Calculated properties

When Cu in P6/mmm is calculated with DFT-r2SCAN, the Fermi-level DOS projected onto Cu 3d orbitals (per eV per Cu atom) is 0.093.
When PtVSe5 in Cmcm is calculated with r2SCAN+rVV10, the Fermi-level DOS projected onto Pt 5d orbitals (per eV per Pt atom) is 0.13, the Fermi-level DOS projected onto V 3d orbitals (per eV per V atom) is 0.20 and the Fermi-level DOS projected onto Se 4p orbitals (per eV per Se atom) is 0.21.